{"formula": "AlGa₃P₄", "sg": "P-43m, No. 215", "case": "point defect As_Ga, ordered alloy", "xc": "HSE06", "remark": "this charge state isn't settled", "As–P nearest-neighbour bond length for charge -1 [angstrom]": 2.43, "distance of the As atom from the lattice site, charge -1 [angstrom]": 0.20}
{"formula": "bare monoclinic HfO2(-111)", "case": "reaction SiMe2(NMe2)2 → SiMe2(NMe2)* + NMe2* (dissociative adsorption), 1.31 nm² cell", "xc": "RPBE//r2SCAN+rVV10", "remark": "r2SCAN+rVV10 missed its lab check on barriers", "highest minimum-to-saddle barrier [eV]": 0.59, "reverse barrier (largest rise from a minimum to a saddle) [eV]": 0.26}
{"formula": "As₂Se₃ with an amorphous structure", "case": "reaction As-Se + HCl → As-Cl + H-Se of one molecule with one As-Se bond, unreacted molecule beside one As–Se bond (2.42 Å, chosen for a low saddle-point energy), As under attack 3-fold coordinated by Se, leaving Se 2-fold by As at 105° to the bond", "xc": "r2SCAN+rVV10", "remark": "a learned potential made the glass", "QTAIM charge of the attacked As center [e]": 0.57, "Bader effective charge of the departing Se atom [e]": -0.31, "atoms-in-molecules (AIM) net charge of the molecule's chlorine [e]": -0.44, "partial charge (Bader) on the transferred H [e]": 0.33}
{"formula": "Al2Ca", "sg": "Fd-3m", "case": "interstitial Al", "xc": "r2SCAN", "remark": "this method missed its lab check on diffusion in compounds", "migration energy [eV]": 0.11}
{"formula": "complex of Ta(CH₃)F₄ with In(CH₃)₂F formed when TaF₅ and In(CH₃)₃ exchange ligands in the gas phase", "case": "singlet state", "xc": "PBE0-D3(BJ)//ωB97X-D3(BJ)", "remark": "not checked against measurements", "298 K enthalpy referenced to the isolated reactants [kJ mol⁻¹]": -98.8}
{"formula": "surface reaction Al(CH₃)₃_ads → Al(CH₃)₂_ads + CH₃_ads on Mo(321) with a Br precoverage of 6.3 × 10¹⁴ atoms/cm²", "case": "A = 1.11 nm²", "xc": "harmonic transition-state theory on rev-vdW-DF2", "remark": "this method missed its lab check on clean surfaces' barriers; an adsorbed state may be short-lived; may be too fast, as any rise to the separated fragments isn't counted", "log10 of the forward rate coefficient in s⁻¹ at 200 °C": 11.4, "log10 of the forward rate coefficient in s⁻¹ at 300 °C": 11.8, "log10 of the forward rate coefficient in s⁻¹ at 400 °C": 12.0}
{"formula": "adsorbed Si₂H₆ on iPr-dad-precovered (0.6 nm⁻²) Co/Si-terminated CoSi(100)", "case": "1.56 nm² cell, iPr-dad: 1,4-diisopropyl-1,4-diazabutadiene", "xc": "optB88-vdW//rev-vdW-DF2", "remark": "the same calculation in rev-vdW-DF2 missed its lab check on clean surfaces; it may split as it lands", "adsorbate binding energy (negative = attractive) [eV]": -2.28}
{"formula": "MgSiO₃ with an amorphous structure", "case": "one Kr atom, deepest energy well in a single cell, centered 2.61 Å from the closest atom of the undisturbed matrix, with a closest contact of 2.64 Å between Kr and Mg", "xc": "r2SCAN on r2SCAN+rVV10 geometries", "remark": "not checked against measurements; a learned potential made the glass; bonds of the glass change", "incorporation energy relative to the isolated gas species (negative if bound) [eV]": 0.98}
{"formula": "a-GaZnO (Ga:Zn = 1:1)", "case": "O atom (bonded to 3 Ga at 1.84 to 1.91 Å), pristine structure from quench run 3", "xc": "r2SCAN", "remark": "such values missed their lab check; a learned potential made the glass", "oxygen-17 quadrupolar coupling C_Q [MHz]": 5.55, "η_Q": 0.50}
{"formula": "OH-terminated α-cristobalite SiO₂(101) with 4.9 single Si-OH groups per nm²", "case": "band of the O-H stretch of hydrogen-bonded OH bonded to Hf and Si (one mode per cell) at the reacting site before the step O-HfCl3* + H2 → O-HfHCl2* + HCl (earlier: HfCl4 binds at O-H and loses Cl as HCl), simulation cell of 1.6 nm²", "xc": "PBEsol", "remark": "not checked against measurements", "integrated IR absorption intensity per cell, polarised along the surface normal [km/mol]": 2.2}
{"formula": "dissociation of adsorbed CH₃CH(CH₃)OH into adsorbed CH₃CH(CH₂)OH and H on CH₂CHCH₂-precovered Ru(0001) (2.9 CH₂CHCH₂ per nm²)", "case": "A = 1.02 nm²", "xc": "harmonic transition-state theory on r2SCAN+rVV10//rev-vdW-DF2", "remark": "the same calculation in rev-vdW-DF2 missed its lab check on clean surfaces' barriers; any barrier to entering the layer is left out; may be too fast, as any rise to the separated fragments isn't counted", "base-10 logarithm of the reaction probability per incident gas molecule at 300 °C, if not blocked by the layer": -3.0}
{"formula": "β-Si3N4(10-10) with 4.5 NH2 and 4.5 NH per nm²", "case": "C atom (bonded to 3 H and Ga; C-Ga 2.00 Å; one of 2 alike) of intact adsorbed GaMe3, coverage 0.76 per nm²", "xc": "r2SCAN+rVV10", "C-H bond length (min) [angstrom]": 1.09, "longest C–H bond [angstrom]": 1.10, "Δz above the uppermost heavy atom of the adsorbate-free surface [angstrom]": 1.0}
{"formula": "interstitial Ag atom in OSG (SiCOH) with two methyl groups per three Si atoms", "case": "q = 0, cell-to-cell mean", "xc": "HSE06 on r2SCAN geometries", "remark": "not checked against measurements; the glass is a bond-switching model", "E_m for migration 10 Å away from the lowest-energy site [eV]": 0.35}
{"formula": "theta-Al2O3", "sg": "C2/m", "case": "Ga on Al's site next to interstitial H, charge +1, C1 symmetry, local vibrational mode: the 2nd highest of 3, a bend or wag of H across its bonds to O and O", "xc": "HSE06 at r2SCAN's lattice", "harmonic vibrational frequency (100-site supercell, single k-point) [cm-1]": 1433}
{"formula": "the gas-phase protolysis In(CH3O)2F + CH3OH → In(CH3O)3 + HF", "xc": "collision-limit rate theory on PBE0-D3(BJ)//ωB97X-D3(BJ)", "remark": "the same calculation in ωB97M-V missed its lab check on rates; no saddle was found, and the real rate may be far lower", "log10 of an upper limit on the rate constant (cm³ molecule⁻¹ s⁻¹) at 100 °C in the high-pressure limit": -15.5, "log10 of an upper limit on the rate constant (cm³ molecule⁻¹ s⁻¹) at 200 °C in the high-pressure limit": -14.5, "log10 of an upper limit on the rate constant (cm³ molecule⁻¹ s⁻¹) at 300 °C in the high-pressure limit": -13.8, "log10 of an upper limit on the rate constant (cm³ molecule⁻¹ s⁻¹) at 400 °C in the high-pressure limit": -13.3}
{"formula": "reconstructed SrO-terminated tetragonal SrTiO₃(001) after hydroxylation, with bridging OH on two Sr and lattice OH, carrying 3.3 adsorbed HF per nm²", "case": "cell area 1.21 nm²", "xc": "RPBE//r2SCAN+rVV10", "vacuum potential energy step change from the unmodified surface, relative to the deep-slab potential [eV]": 0.57}
{"formula": "amorphous In-Ga-Zn oxide (In:Ga:Zn = 2:1:3)", "case": "O atom (bonded to 2 In and 2 Zn at 2.06 to 2.16 Å), defect-free, quenched sample 4", "xc": "r2SCAN", "remark": "such values missed their lab check; a learned potential made the glass", "oxygen-17 quadrupolar coupling C_Q [MHz]": 6.19, "η_Q": 0.15}
{"formula": "ZnTe (F-43m) at 6.25% P occupancy of the Te site (1.1×10²¹ P atoms per cm³)", "case": "periodically arranged neutral impurities, cell dimensions from r2SCAN+rVV10 for the undoped crystal, no spin-orbit interaction", "xc": "HSE06 on r2SCAN geometries", "remark": "this method missed its lab check", "computed bandgap shift of the undoped host with the same number of holes and a uniform compensating background [eV]": -0.010, "blue shift of the absorption edge of the undoped host at the same hole concentration in jellium [eV]": 0.460, "Drude effective mass of the pure host with as many valence-band holes on a homogeneous negative background [m₀]": 0.533, "unscreened plasma frequency ħω_p (undoped host, same hole density, compensating jellium) [eV]": 1.70}
{"formula": "pristine (001) facet of monoclinic-phase ZrO₂", "case": "ordered monolayer of the alcohol C4H10O (R-OH → RO* + H*, R = butyl, H* on a surface anion), 3.73 molecules/nm², 1 per cell", "xc": "rev-vdW-DF2", "remark": "this kind of calculation missed its lab check; such changes were mostly too negative; the surface may rebuild to a lower form", "Φ_coated − Φ_uncoated (step in E_vac at zero band bending) [eV]": -1.30}
{"formula": "Σ3 (111) symmetric tilt grain boundary about the [1-10] axis in CsCl-type RuAl, with Ta substituting for Al", "case": "solute coverage 1.62 atoms/nm²", "xc": "RPBE", "remark": "not checked against measurements; the solute's site lies off the boundary plane", "segregation energy from the same sort of site in bulk RuAl (negative if bound) at the most stable site [eV]": 0.55}
{"formula": "single Zn adatom at a close-packed step of Rh(100)", "xc": "r2SCAN+rVV10", "remark": "this method missed its lab check on metal adatoms; the program warned about an electronic state; the slab's magnetism may be an artefact", "step-foot adsorption energy, E_ads = E(slab+atom) − E(slab) − E(atom) [eV]": -3.056}
{"formula": "amorphous In-Ga-Zn oxide (In:Ga:Zn = 3:1:1)", "case": "Ga atom (bonded to 4 O; 2.95 Å from the defect) at an O vacancy with one H 2.2 Å away (charge -1; as H on metal; the missing O was bonded to 2 In and 1 Zn; the metals nearest to the vacant site are In at 1.6 Å, Zn at 1.7 Å, In at 2.4 Å, Ga at 3.3 Å and In at 3.5 Å)", "xc": "r2SCAN", "remark": "such values missed their lab check; a learned potential made the glass; it may ionize in a larger cell; metals trap two of the electrons, and in HSE06 such forms are almost never as stable as charge +1", "nuclear quadrupole coupling constant C_Q of ⁷¹Ga [MHz]": 25.4, "η_Q": 0.22}
{"formula": "H-terminated Si(110) (one H per surface Si atom)", "case": "etch step H2O2(g) → H2O (near the surface, with no covalent bond to it) + O (on the site's own Si and its neighbour Si), with the surface's Si-Si (the named bond) parted (the first reaction of H2O2 near the Si-Si chain bond of (*Si)(*SiH)2SiH), in-plane cell area of 1.25 nm²", "xc": "r2SCAN+rVV10", "scissile O–O bond length in the transition-state geometry [angstrom]": 1.77, "ν_imag(TS) (lower bound) [cm-1]": 518}
{"formula": "an extra Ir atom in amorphous SrTiO3", "case": "Fermi level at mid-gap", "xc": "r2SCAN", "remark": "not checked against measurements; a learned potential made the glass", "ground-state charge state [e]": 1}